NaAlS2 [C2/c] by r2SCAN → highest Γ-point phonon frequency of the simulation cell 511.0 1/cm
CsInO2 [R-3m] by PBEsol → highest Γ-point phonon frequency of the simulation cell 447.8 1/cm
LaCu2Hg2 [Fmmm] by PET-OMat-S (machine-learned potential) → highest Γ-point phonon frequency of the simulation cell 220.7 1/cm
MoWO6 [Cmm2] by PBE0 → highest Γ-point phonon frequency of the simulation cell 1068 1/cm
YSeF (yttrium selenide fluoride) [P-6m2] by r2SCAN+D3(BJ) → highest Γ-point phonon frequency of the simulation cell 372.3 1/cm
LaCo2SbAs [Fmm2] by SevenNet-0 (machine-learned potential) → highest Γ-point phonon frequency of the simulation cell 290.6 1/cm, enthalpy of mixing ΔH_mix from the I4/mmm end members LaCo2As2 and LaCo2Sb2 -17.11 meV/atom
BiSbSe2Te [Cm] by rVV10 → highest Γ-point phonon frequency of the simulation cell 167.0 1/cm, enthalpy of mixing ΔH_mix from the R3m end members Sb2Se2Te and Bi2Se2Te 1.428 meV/atom
NbMoV2C2 [P4mm] by SevenNet-0 (machine-learned potential) → highest Γ-point phonon frequency of the simulation cell 685.9 1/cm
OsGaCl6 [R-3m] by PBEsol (remark: not the ground state) → highest Γ-point phonon frequency of the simulation cell 341.9 1/cm, maximum local spin moment 0.623 μB
Y2GaN3 [Immm] by r2SCAN → highest Γ-point phonon frequency of the simulation cell 617.9 1/cm
SrIr2Ge2 [Fmmm] by MACE-MPA-0 (machine-learned potential) → highest Γ-point phonon frequency of the simulation cell 213.8 1/cm
RbTlIn2Se2 [P-1] by PET-MAD-S 1.6 (machine-learned potential) → highest Γ-point phonon frequency of the simulation cell 179.0 1/cm
KZnHgGaSe4 [I-4] by HSE06 → highest Γ-point phonon frequency of the simulation cell 229.7 1/cm
Ta2Al5Co [Cmmm] by EAM (force field) (remark: not the ground state; doubtful: it relaxed to a cell whose proportions differ from the given one's by over 8%) → highest Γ-point phonon frequency of the simulation cell 325.9 1/cm, enthalpy of mixing ΔH_mix from the I4/mmm end members TaAl3 and TaCo3 -16.42 meV/atom
Bi2Sb2SeTe5 [C2/m] by LDA → highest Γ-point phonon frequency of the simulation cell 161.1 1/cm
CuAlW2O8 [C2/c] by HSE06 → highest Γ-point phonon frequency of the simulation cell 938.1 1/cm